First-principles data

r2SCAN + SOC gives n-type carriers in BaCu2F2Se2Sr in P4mm a Seebeck coefficient α for a doping density of 1e+18/cm³ at 900 K of -571 μV/K, a Seebeck coefficient α for a doping density of 1e+19/cm³ at 900 K of -376 μV/K, a Seebeck coefficient α for a doping density of 1e+20/cm³ at 900 K of -198 μV/K and a Seebeck coefficient α for a doping density of 1e+21/cm³ at 900 K of -66 μV/K.
HSE06 + SOC gives electrons in Sr2ZnP2 in Cmc21 a Seebeck coefficient α for a doping density of 1e+18/cm³ at 900 K of -589 μV/K, a Seebeck coefficient α for a doping density of 1e+19/cm³ at 900 K of -392 μV/K, a Seebeck coefficient α for a doping density of 1e+20/cm³ at 900 K of -207 μV/K and a Seebeck coefficient α for a doping density of 1e+21/cm³ at 900 K of -85 μV/K.
r2SCAN + SOC gives p-type carriers in BaGa4O8Sr in Imm2 (remark: The holes are so heavy that they may hop rather than move in bands, which the calculation assumes) a Seebeck coefficient α for a doping density of 1e+18/cm³ at 900 K of 889 μV/K, a Seebeck coefficient α for a doping density of 1e+19/cm³ at 900 K of 691 μV/K, a Seebeck coefficient α for a doping density of 1e+20/cm³ at 900 K of 493 μV/K and a Seebeck coefficient α for a doping density of 1e+21/cm³ at 900 K of 296 μV/K.
HSE06 + SOC predicts that n-type carriers in F3In2 in C2/m has a Seebeck coefficient α for a doping density of 1e+18/cm³ at 900 K of -586 μV/K, a Seebeck coefficient α for a doping density of 1e+19/cm³ at 900 K of -389 μV/K, a Seebeck coefficient α for a doping density of 1e+20/cm³ at 900 K of -202 μV/K and a Seebeck coefficient α for a doping density of 1e+21/cm³ at 900 K of -70 μV/K.
HSE06 + SOC predicts that p-type carriers in Hf3O8Zr in P1 has a Seebeck coefficient α for a doping density of 1e+18/cm³ at 900 K of 828 μV/K, a Seebeck coefficient α for a doping density of 1e+19/cm³ at 900 K of 629 μV/K, a Seebeck coefficient α for a doping density of 1e+20/cm³ at 900 K of 432 μV/K and a Seebeck coefficient α for a doping density of 1e+21/cm³ at 900 K of 243 μV/K.
r2SCAN + SOC predicts that electrons in Sr5Mo2N7 in P-1 has a Seebeck coefficient α for a doping density of 1e+18/cm³ at 900 K of -723 μV/K, a Seebeck coefficient α for a doping density of 1e+19/cm³ at 900 K of -528 μV/K, a Seebeck coefficient α for a doping density of 1e+20/cm³ at 900 K of -331 μV/K and a Seebeck coefficient α for a doping density of 1e+21/cm³ at 900 K of -141 μV/K.
HSE06 + SOC predicts that p-type carriers in C16H6O8Pb2 in C2/m has a Seebeck coefficient α for a doping density of 1e+18/cm³ at 900 K of 682 μV/K, a Seebeck coefficient α for a doping density of 1e+19/cm³ at 900 K of 484 μV/K, a Seebeck coefficient α for a doping density of 1e+20/cm³ at 900 K of 285 μV/K and a Seebeck coefficient α for a doping density of 1e+21/cm³ at 900 K of 85 μV/K.
r2SCAN + SOC gives p-type carriers in CsC4O3N2H4I in P-1 a Seebeck coefficient α for a doping density of 1e+18/cm³ at 900 K of 758 μV/K, a Seebeck coefficient α for a doping density of 1e+19/cm³ at 900 K of 560 μV/K, a Seebeck coefficient α for a doping density of 1e+20/cm³ at 900 K of 361 μV/K and a Seebeck coefficient α for a doping density of 1e+21/cm³ at 900 K of 160 μV/K.
HSE06 + SOC gives holes in Ac2O3 in P-3m1 a Seebeck coefficient α for a doping density of 1e+18/cm³ at 900 K of 845 μV/K, a Seebeck coefficient α for a doping density of 1e+19/cm³ at 900 K of 647 μV/K, a Seebeck coefficient α for a doping density of 1e+20/cm³ at 900 K of 448 μV/K and a Seebeck coefficient α for a doping density of 1e+21/cm³ at 900 K of 251 μV/K.
HSE06 + SOC gives electrons in Ta2Co2AlSb in I-42d a Seebeck coefficient α for a doping density of 1e+18/cm³ at 900 K of -719 μV/K, a Seebeck coefficient α for a doping density of 1e+19/cm³ at 900 K of -530 μV/K, a Seebeck coefficient α for a doping density of 1e+20/cm³ at 900 K of -334 μV/K and a Seebeck coefficient α for a doping density of 1e+21/cm³ at 900 K of -158 μV/K.
HSE06 + SOC predicts that n-type carriers in alpha-PbO2-type O2Sn has a Seebeck coefficient α for a doping density of 1e+18/cm³ at 900 K of -443 μV/K, a Seebeck coefficient α for a doping density of 1e+19/cm³ at 900 K of -250 μV/K and a Seebeck coefficient α for a doping density of 1e+20/cm³ at 900 K of -91 μV/K.
HSE06 + SOC gives n-type carriers in 2H-LiNbS2 a Seebeck coefficient α for a doping density of 1e+18/cm³ at 900 K of -709 μV/K, a Seebeck coefficient α for a doping density of 1e+19/cm³ at 900 K of -531 μV/K, a Seebeck coefficient α for a doping density of 1e+20/cm³ at 900 K of -335 μV/K and a Seebeck coefficient α for a doping density of 1e+21/cm³ at 900 K of -156 μV/K.
HSE06 + SOC predicts that n-type carriers in barytocalcite BaC2CaO6 has a Seebeck coefficient α for a doping density of 1e+18/cm³ at 900 K of -752 μV/K, a Seebeck coefficient α for a doping density of 1e+19/cm³ at 900 K of -553 μV/K, a Seebeck coefficient α for a doping density of 1e+20/cm³ at 900 K of -356 μV/K and a Seebeck coefficient α for a doping density of 1e+21/cm³ at 900 K of -163 μV/K.
HSE06 + SOC gives n-type carriers in MgS2Zn in Pmc2_1 a Seebeck coefficient α for a doping density of 1e+18/cm³ at 900 K of -454 μV/K, a Seebeck coefficient α for a doping density of 1e+19/cm³ at 900 K of -261 μV/K and a Seebeck coefficient α for a doping density of 1e+20/cm³ at 900 K of -100 μV/K.
r2SCAN + SOC predicts that n-type carriers in CdMgTe4Zn2 in I-42m has a Seebeck coefficient α for a doping density of 1e+18/cm³ at 900 K of -413 μV/K, a Seebeck coefficient α for a doping density of 1e+19/cm³ at 900 K of -232 μV/K and a Seebeck coefficient α for a doping density of 1e+20/cm³ at 900 K of -130 μV/K.
r2SCAN + SOC gives holes in Ba2VN3 in Cmce a Seebeck coefficient α for a doping density of 1e+18/cm³ at 900 K of 767 μV/K, a Seebeck coefficient α for a doping density of 1e+19/cm³ at 900 K of 569 μV/K, a Seebeck coefficient α for a doping density of 1e+20/cm³ at 900 K of 373 μV/K and a Seebeck coefficient α for a doping density of 1e+21/cm³ at 900 K of 194 μV/K.